Crystal & Case & Functional & Result \\
\hline
gaseous MoCl5(SMe) & - & PBE0-D3(BJ) & shortest centre–ligand Mo–Cl bond length 2.277 Å; longest center-to-ligand Mo-Cl distance 2.314 Å; central-atom-to-ligand Mo-S distance 2.332 Å; intrinsic atomic orbital (IAO) charge of the central Mo atom 1.18 e; Q_Bader of the central Mo 2.17 e \\
gaseous MoCl5(OMe) & - & PBE0-D3(BJ) & shortest centre–ligand Mo–Cl bond length 2.280 Å; longest center-to-ligand Mo-Cl distance 2.324 Å; central-atom-to-ligand Mo-O distance 1.805 Å; intrinsic atomic orbital (IAO) charge of the central Mo atom 1.39 e; Q_Bader of the central Mo 2.44 e \\
gaseous MoCl4(OMe)⁺ & singlet, cation of: tetrachloro(methoxo)molybdenum & ωB97X-D3(BJ) & shortest center-to-ligand Mo-Cl distance 2.180 Å; longest centre–ligand distance r_max(Mo–Cl) 2.232 Å; molybdenum–oxygen distance 1.771 Å; minimum Cl-Mo-Cl angle 85 °; widest Cl–Mo–Cl angle 123 °; smallest Cl–Mo–O bond angle 84 ° \\
gaseous MoCl3(OMe) & name: trichloro(methoxo)molybdenum & ωB97X-D3(BJ) & shortest center-to-ligand Mo-Cl distance 2.246 Å; longest centre–ligand distance r_max(Mo–Cl) 2.255 Å; molybdenum–oxygen distance 1.823 Å; minimum Cl-Mo-Cl angle 102 °; widest Cl–Mo–Cl angle 117 °; smallest Cl–Mo–O bond angle 107 ° \\